Simulation summary

At the transition-state theory on optB88-vdW//r²SCAN+rVV10 (no better than guessing on published processes) level, the initial uptake of tetrakis(dimethylamido)hafnium after the inhibitor (dimethylamino)trimethylsilane (100 Pa; a layer with a one-molecule gap in each cell wherever it stays) on Si0.5Ge0.5(100)-(2×1), with one H on each dimer atom versus amorphous HfO2 with 6.7 OH per nm² (p_precursor = 10 Pa) (remark: r2SCAN+rVV10 missed its lab check on sticking probabilities; first steps on ideal surfaces, not a film's selectivity; one patch of a glass that a learned potential made; this approach missed its lab check on selectivity; uptake on H-terminated SiGe may be too low; uptake on HfO2 is rough) shows a log10 of the uptake rate on H-terminated SiGe over that on HfO2 (150 °C) of -0.7 and a log10 of the uptake rate on H-terminated SiGe over that on HfO2 (250 °C) of -1.6.